formula, space group, system, functional, remark, result
Pd3PtZn2, P4/mmm, -, r²SCAN+SOC, -, volume 14.3 Å3/atom
tetragonal Cu5Co2, #139, -, MACE-MPA-0 (machine-learned potential), without LO-TO splitting, highest-frequency Γ mode without LO–TO splitting 232 cm⁻¹
tetragonal Al4ZnFe3, #123, -, DFT (PBEsol), doubtful, electron spin polarization in an energy window around E_F -8.89 %
hexagonal ZrHfCGe, #187, "V_{C}^0 center, 32-atom cell, from the pure elements", DFT (r2SCAN), -, formation energy E_f 3.47 eV
orthorhombic Co2La2Mg, #71, "(010) surface plane, 8.6 Å film", rMS-RPBEl, doubtful: it includes the strain energy of another functional's geometry, E_surf 0.90 J m⁻²
tetragonal PtIr5, #123, "(101) surface plane, 10.6 Å film", hybrid DFT (HSE06), doubtful: it includes the strain energy of another functional's geometry, E_surf 2.85 J m⁻²
monoclinic InAsS2Se2, #5, -, PET-OMat-S+D3(BJ) (machine-learned potential), -, volume 26.4 Å3/atom
monoclinic Y4CTe2, #12, -, vdW-DF-cx, "doubtful: the average over energy may be far from the value at the Fermi level itself, and can even change the other way", electronic DOS in a window of about ±0.2 eV centered on the Fermi energy 0.649 states/eV per atom
InCaBr3, -, "slab cut parallel to the (010) plane, about 14 Å thick", DFT (PBEsol), -, lattice parameter a 4.202 Å; lattice parameter b 10.71 Å; mean distance to the closest neighbouring atom 2.898 Å; geometric thickness (center to center of the outermost atoms) 12.71 Å
orthorhombic MnYLaKO5, #44, -, optB86b-vdW, -, electronic DOS in a window of about ±0.4 eV centered on the Fermi energy 0.183 states/eV per atom; electron spin polarization in an energy window around E_F 90.21 %; maximum local spin moment 3.579 μ_B
monoclinic SnZnBa2, #11, "(010) surface plane, 9.6 Å film", DFT (r2SCAN), -, electron affinity χ 2.27 eV
trigonal ordered Ta1.75Nb0.25N, #156, "V_{Ta}^0 center (site 2 of 7), 48-atom cell", hybrid DFT (HSE06), -, electronic DOS in a window of about ±0.4 eV centered on the Fermi energy 0.350 states/eV per atom